Simulation summary

* Ba2CaSnTe4 (space group P2/m): PBEsol bulk modulus 37 GPa
* MgHgS2 (space group P-4m2): HSE06 calculated energy band gap 2.0 eV
* Mg2Sc2Ni (space group I4/mmm), -2% biaxial strain in the (001) plane: PBEsol calculated energy band gap 0.0 eV
* Mo2S2SeTe (space group Cm), -2% biaxial strain in the (100) plane: HSEsol calculated direct gap Eg,dir 1.703 eV